DFT results

When Zr2GeC MAX phase (space group P63/mmc) is calculated with DFT (LDA), the DOS within ~0.2 eV of EF is 0.350 states/eV per atom.